scandium tantalum oxide (ScTaO4) (space group C2/c, monoclinic), (010) face, 10.8 Å thin film by r2SCAN => γ_surf 1.19 J m⁻²
indium aluminum phosphide (In2AlP3) (space group P3m1, trigonal), (11-20) face, 8.1 Å thin film by PET-OMat-S (machine-learned potential) => γ_surf 0.62 J m⁻²
CoNiGeSi (space group Pmm2, orthorhombic), (110) face, 8.9 Å thin film by PET-OMat-S (machine-learned potential) (remark: doubtful) => γ_surf 0.95 J m⁻²
rutile-type CaBr2 (space group P42/mnm), (001) surface, 4.4 Å film by PBEsol => γ_surf 0.29 J m⁻²
BAlAsSb (space group R3m), (11-20) surface, 5.8 Å film by r2SCAN (remark: doubtful: it includes the strain energy of another functional's geometry) => γ_surf 0.93 J m⁻²
monoclinic MgWO4, (001) face, 10.0 Å thin film by PBE => γ_surf 0.99 J m⁻²
lithium aluminum gallium oxide (Li3Al2GaO6) (space group C2/m, monoclinic), (010) face, 12.8 Å thin film by r2SCAN => γ_surf 2.19 J m⁻²
In3GaN4 (space group Cm), (010) surface, 3.5 Å film by PET-OMat-S (machine-learned potential) => γ_surf 1.01 J m⁻²